Crystal & Space group & Case & Functional & on-site IFC of Pd (isotropic) [eV/Å²] \\
\hline
MgO & Fm-3m & Pd on Mg's site, neutral, 2 unpaired electrons & HSE06 & 17.2 \\